DFT (LDA) predicts that wurtzite Al₀.₇₅Sc₀.₂₅N:Zr with 6.25% cation-site substitution and 2.08% of cation sites vacant for charge compensation ((0001) film at +2% biaxial strain, one quasi-random Al32Sc12Zr3N48 cell) (remark: not checked against measurements) has an a-axis lattice constant of 3.325 Å and a cell length c of 4.705 Å.

DFT (LDA) predicts that rock salt AlN with Ga on 8.33% of the cation sites and La on 8.33% of the cation sites (stress-free, one quasi-random Al40Ga4La4N48 cell) (remark: not checked against measurements) has an a-axis lattice constant of 4.176 Å.